DFT results

At the PBE+D3(BJ) level, a neutral V vacancy in TiVS4 in P-3m1 (under -2.4% of biaxial strain in the (0001) plane, 24-atom cell) shows a density of states within about 0.4 eV of the Fermi level of 0.426 states/eV per atom.